Calculated properties

DFT-LDA gives WTiSiGe (space group Pmm2) (remark: doubtful: it includes the strain energy of another functional's geometry) an E_form of -0.27 eV atom⁻¹.
r2SCAN meta-GGA predicts that KScCuO₃ (space group No. 44) has an E_form of -1.95 eV atom⁻¹.
DFT (PBE) predicts that Ta₃WC₂ (space group No. 164) (P-3m1 order with 12% unlike pairs) (remark: doubtful: it includes the strain energy of another functional's geometry) has an E_form of -0.50 eV atom⁻¹.
DFT (PBEsol) predicts that delafossite copper(I) aluminate (space group No. 166) has an E_form of -2.11 eV atom⁻¹.
PET-OMat-S (machine-learned potential) predicts that MnGeS₂ (space group No. 12) has an E_form of -0.36 eV atom⁻¹.
SevenNet-l3i5 (machine-learned potential) predicts that C15 KBi₂ has an E_form of -0.31 eV atom⁻¹.
PBEsol+D3(BJ) predicts that MoSi2-type Au₂Al (space group No. 139) has an E_form of -0.37 eV atom⁻¹. Measurements on Au2Al (γ) find a formation enthalpy of -104.7 kJ/mol.
MACE-MPA-0 (machine-learned potential) gives Ta₆PtAl (space group No. 200) an E_form of -0.30 eV atom⁻¹.